Within r2SCAN meta-GGA, the (31-40)-plane 180° domain wall of wz-MgS (an IDB* broken by a kink at every 3.5 cells, which steps forward by shifting these kinks along, with both directions across the polar axis strained by -3%) (remark: not checked against measurements) is found to have a domain wall energy of 118 mJ/m², a Peierls energy barrier for one-step translation of the whole domain wall of 69.6 mJ/m² and a polarization difference across the domain wall of 122.1 μC cm⁻².

Within r2SCAN meta-GGA, polar Pca2₁ HfO2 containing Yb on 18.8% of cation sites together with compensating O-site vacancies on 4.69% of O sites (unstressed, one Hf26Yb6O61 special quasi-random structure, single-domain, long axis labelled 1, positive 3 along the polarization relative to the fluorite parent phase) (remark: not checked against measurements; the polar phase is strongly distorted; a more distorted form of the stress-free polar phase is lower) is found to have a piezoelectric strain constant d33 of 0.4 pm/V, a piezoelectric strain constant d31 of 2.0 pm/V, a piezoelectric strain constant d32 of -1.3 pm/V, a piezoelectric strain constant d15 of 5.6 pm/V, a piezoelectric strain constant d24 of 12.6 pm/V and a d33,f with in-plane substrate clamping, along c of 0.48 pm/V.

Within PBEsol on rescaled r²SCAN geometries, a F interstitial in Al3Sc (space group Pm-3m) (lowest-energy site, F referenced to gas-phase F2) (remark: not checked against measurements) is found to have a dissolution energy neglecting zero-point vibrations of -1.90 eV and a heat of solution with the ZPE correction calculated in r2SCAN of -1.88 eV.

A Cl atom (bonded to Al, and to Rh of the surface; one of 2 alike) of intact adsorbed AlCl3 on clean Rh(111) surface (coverage 1.01 × 10¹⁴ cm⁻²) was studied in r²SCAN+rVV10 (remark: at best metastable, as a reacted form is lower), where its d(Cl–Al) equals 2.24 Å, its d(Cl–Rh_surf) equals 2.43 Å and its vertical offset Δz from the highest non-H atom of the pre-adsorption surface equals 2.5 Å.

Within r2SCAN meta-GGA, a substitutional Al dopant paired with a F interstitial in Si (charge 0, C1 symmetry, atom: the defect's F, with 1 Si and 1 Al as neighbours) is found to have a highest single-atom vibrational wavenumber with all other atoms frozen of 645 cm-1, a single-atom vibrational frequency along the axis of intermediate stiffness with all other atoms frozen of 117 cm-1 and a single-atom vibrational frequency in the softest direction with all other atoms frozen of 109 cm-1.

Within HSE06 on r²SCAN geometries, a Zn atom (bonded to 5 O; to 4 O without the defect; 2.45 Å from the defect) at interstitial H (charge -1; as a hydroxyl; nearest metals Zn at 2.4 Å, Zn at 2.4 Å, In at 2.5 Å, Ga at 2.6 Å and In at 2.6 Å) in a-InGaZnO4 (cooling rate 270 K/ps) (remark: such values missed their lab check; a learned potential made the glass; metals trap two of the electrons, and in HSE06 such forms are almost never as stable as charge +1) is found to have a ⁶⁷Zn quadrupolar coupling constant C_Q of -17.6 MHz.

Within r2SCAN meta-GGA, an O atom (bonded to 1 In, 1 Ga and 1 Zn at 1.82 to 2.18 Å) in amorphous InGaZnO_x (In/Ga/Zn molar ratio 2/1/1) (pristine, quenched model 3) (remark: such values missed their lab check; a learned potential made the glass; the sign means little, as η is near 1) is found to have a C_Q (e²qQ/h) of ¹⁷O of -3.55 MHz and a η_Q of 0.96.

gaseous CuCl(SMe2) (name: chloro(dimethyl sulfide)copper) was studied in binary-encounter-Bethe (BEB) theory on Hartree-Fock orbitals with an ωB97M-V threshold (remark: not checked against measurements; its ionization threshold is unsure; Hartree-Fock's electronic state may differ from DFT's), where its Maxwellian EII rate coefficient at kT_e = 2 eV equals 5.4e-16 m³/s, its Maxwellian EII rate coefficient at kT_e = 3 eV equals 3.6e-15 m³/s, its Maxwellian EII rate coefficient at kT_e = 5 eV equals 2.1e-14 m³/s and its Maxwellian EII rate coefficient at kT_e = 10 eV equals 1e-13 m³/s.

Within B3LYP-D4/C-PCM with 12 explicit outer waters, aqueous [Cu(C4H4O5)(H2O)5] (octahedral, doublet, ligand bound by 1 carboxyl O, protonated at alcohol O; ligand, in any protonation state: L-malate) is found to have a mean copper–carboxyl oxygen bond length of 1.961 Å, an average Cu–OH₂ bond length of 2.204 Å, a number of H-bonds donated by the solute to the outer waters of 7 and a n_HB accepted from outer-shell waters of 8.

a missing O atom at the (010) 180° domain wall of ferroelectric orthorhombic Hf0.5Zr0.5O2 (space group Pca2₁) (tetragonal displacement pattern kept, polar layers unshifted, cations ordered on alternate (001) planes, 0 charge state, defect at (x, y, z) = (0.25, 0.75, 0.25) of the nonpolar parent cell, 3-fold O site, areal defect density 1/(53 Å²) on the wall) was studied in r²SCAN+rVV10 (remark: not checked against measurements), where its defect binding energy at the domain wall, where positive values favour binding equals 0.074 eV and its defect energy offset between the two domains, magnitude equals 0.028 eV.

The reaction Ge-H* + Ge2H6 → Ge-GeH2(GeH3)* + H2 on H/Ge(100)-(2×1) at one H per dimer atom (surface cell area 1.28 nm², p = 10 Pa) was studied in transition-state theory on HSE06-D3(BJ)//r²SCAN+rVV10 (remark: r2SCAN+rVV10 missed its lab check on sticking probabilities; a lower path may exist), where its Arrhenius activation energy of the surface reaction starting from the adsorbed state at 250 °C equals 1.73 eV, its common logarithm of the forward reaction rate coefficient (per second, from the adsorbed state) at 250 °C equals -4.4, its base-10 logarithm of the reverse rate coefficient in s⁻¹ at 250 °C equals -10.7 and its lg of the reactive collision probability at the surface at 250 °C equals -15.7.

Within r²SCAN+rVV10 on rescaled PBEsol geometries, the non-close-packed step running along [1-100] on the (0001) surface of Ru (space group P6_3/mmc) (non-reconstructed, one atomic layer in height) (remark: not checked against measurements; run without spin, though a magnetic state lies lower; not resolved from the numerical error) is found to have a prefactor A of the repulsive energy per unit length A/w² between steps a distance w apart of 227 meV Å.